Task: estimate the CCSD(T)//ωB97X-D3(BJ) result for the gas-phase dissociative electron attachment e⁻ + BMe(OEt) → B(OEt)⁻ (as loosely held pieces) + CH3 (remark: not checked against measurements).
Answer: thermodynamic energy threshold E_thr at 0 K 1.44 eV

Q: What does HSE06+D3(BJ)//r2SCAN+rVV10 give for a Cu monomer on bare MgO(100) (unreacted with the surface) (remark: the same calculation in r2SCAN+rVV10 missed its lab check)?
A: The E_b = E_slab + E_atom − E_slab+atom is 1.10 eV.

Task: estimate the rev-vdW-DF2 result for Ni(NO) adsorbed on the (111) facet of NiSi2 with Si as the terminating layer (remark: this method missed its lab check).
Answer: reaction energy to form it from solid nickel and gaseous NH3, H2O and H2 2.49 eV

Task: estimate the optB88-vdW//rev-vdW-DF2 result for adsorbed layer of P atoms on Rh(211) (1.07 nm² surface supercell).
Answer: average formation energy per adsorbate at a coverage of 0.9 nm⁻², relative to gas-phase PH3 and H2 -2.78 eV, average formation energy per adsorbate at a coverage of 3.7 nm⁻², relative to gas-phase PH3 and H2 -2.64 eV, average formation energy per adsorbate at a coverage of 5.6 nm⁻², relative to gas-phase PH3 and H2 -2.47 eV, average formation energy per adsorbate at a coverage of 7.5 nm⁻², relative to gas-phase PH3 and H2 -2.24 eV, average formation energy per adsorbate at a coverage of 9.4 nm⁻², relative to gas-phase PH3 and H2 -1.95 eV and average formation energy per adsorbate at a coverage of 11.2 nm⁻², relative to gas-phase PH3 and H2 -1.69 eV

Task: estimate the B2GP-PLYP-D3(BJ)//ωB97X-D3(BJ) result for the gas-phase ion-pair formation e⁻ + GeEtCl3 → GeCl3⁻ + C2H5⁺ + e⁻ (remark: not checked against measurements).
Answer: thermodynamic energy threshold E_thr at 0 K 7.54 eV

Task: estimate the HISS result for an As atom occupying a N lattice site (As_N) in β-silicon nitride (3-fold Si-coordinated N site, mean distance 1.74 Å, total magnetic moment 1 μB for q = -3 and 0 μB for q = -4) (remark: it has rearranged away from the named sites; one charge is never the lowest (negative U); an unsure charge correction; such values missed their lab check).
Answer: emission bandwidth at 0 K for hole capture by a center of charge -4 0.48 eV

Task: estimate the r2SCAN on HSE06 geometries result for a vacancy on the In sublattice (V_In) in indium phosphide (q = -2, S = 1/2, approximately C_3v symmetry).
Answer: total indium spin population 0.04 electrons and total phosphorus spin population 0.96 electrons

Q: What does PBE0-D3(BJ) give for the gas-phase reaction ReF → Re + F (remark: a ground state's spin is unsure)?
A: The enthalpy of bond dissociation at 298 K is 405.9 kJ mol⁻¹ and the entropy change of the reaction at 298 K and 1 bar is 95 J/(mol K).

Q: What does CCSD(T)//ωB97X-D3(BJ) give for gaseous SeHPh (name: hydrido(phenyl)selenium) (remark: not checked against measurements)?
A: The ionization energy without geometry relaxation is 8.27 eV and the ionization energy (adiabatic) is 8.20 eV.

Task: estimate the ωB97M-V without VV10//ωB97X-D3(BJ) result for gaseous ZnEt2(NMe3) (name: diethyl(trimethylamine)zinc).
Answer: total dipole moment 4.03 D

Q: What does rev-vdW-DF2//r2SCAN+rVV10 give for the reaction O-H* + MoO2Cl2 → O-MoO2Cl* + HCl at a full inhibitor layer of butanethiol (bound by BuSH + OH* → C4H9S* + H2O; 3.1 per nm²), less one molecule per cell, on OH-terminated amorphous Ta2O5 (4.7 OH nm⁻²) (1.27 nm² surface unit cell) (remark: not checked against measurements; one patch of a glass that a learned potential made; the slab has a lower form)?
A: The E(adsorbed products) − E(separated reactants) is -0.45 eV.

Q: What does HSE06-D3(BJ)//r2SCAN+rVV10 give for the reaction O-H* + HfCp2Cl2 → O-Hf(C5H5)Cl2* + CpH (HfCp2Cl2 = dichlorobis(cyclopentadienyl)hafnium) on Cu2O(100) with 5.6 bridging OH per nm² (a model of copper's native oxide) (1.43 nm² cell) (remark: r2SCAN+rVV10 missed its lab check on barriers)?
A: The E_a from the adsorbed state is 1.54 eV and the ΔE_TS (vs. separated reactants) is 0.09 eV.